Calculations on Au₃InO₂ (Pmma) (under uniaxial strain of +1.5% in the [001] direction) with PET-OMat-S (machine-learned potential) yield a strain energy of 0.362 meV/atom and a uniaxial stress (tension positive) of 0.382 GPa.
Calculations on pentafluorophosphorane (PF₅) (P6₃/mmc) ([11̄00], [0001] shear strain component = +4.5%) with PBEsol+D3(BJ) yield a strain energy of 0.304 meV/atom and a τ of 0.165 GPa.